CuSn2As2 (R-3m)
functional: DFT-r2SCAN
magnetic moment per atom: 0.0 μB/atom